{"compound": "a-In-Ga-Zn-O (In:Ga:Zn = 2:1:2) containing an H_i defect", "system": "realization no. 7 of the 161-atom cell", "method": "DD-PBE0 + transition-state theory with r2SCAN prefactors", "remark": "a learned potential made the glass; the activation energy is too high, to judge by measurements", "log10 of the diffusion pre-exponential factor D0 in cm²/s, charge state +1, 100 to 400 °C": -0.8}
{"compound": "a-In-Ga-Zn-O (In:Ga:Zn = 2:1:1) containing an H_i defect", "system": "realization no. 4 of the 171-atom cell", "method": "HISS + transition-state theory with r2SCAN prefactors", "remark": "a learned potential made the glass; the activation energy is too high, to judge by measurements", "log10 of the diffusion pre-exponential factor D0 in cm²/s, charge state +1, 100 to 400 °C": -2.1}
{"compound": "oxygen vacancy in amorphous In–Ga–Zn–O (In:Ga:Zn = 4:2:3)", "system": "realization no. 6 of the 168-atom cell", "method": "r2SCAN + transition-state theory", "remark": "a learned potential made the glass; not checked against measurements; corrected for the glass's own relaxation", "log10 of the diffusion pre-exponential factor D0 in cm²/s, charge state +2, 100 to 400 °C": -1.6}
{"compound": "an O vacancy in amorphous In-Ga-Zn oxide (In:Ga:Zn = 1:3:6)", "system": "154-atom sample no. 2", "method": "HSE06 (relaxed in HSE06) + transition-state theory with r2SCAN prefactors", "remark": "a learned potential made the glass; not checked against measurements; corrected for the glass's own relaxation", "log10 of the diffusion pre-exponential factor D0 in cm²/s, charge state +2, 100 to 400 °C": -0.7}
{"compound": "interstitial H in amorphous In-Ga-Zn oxide (In:Ga:Zn = 5:1:3)", "system": "168-atom sample no. 1", "method": "DD-PBE0 + transition-state theory with r2SCAN prefactors", "remark": "a learned potential made the glass; the activation energy is too high, to judge by measurements", "log10 of the diffusion pre-exponential factor D0 in cm²/s, charge state +1, 100 to 400 °C": -1.3}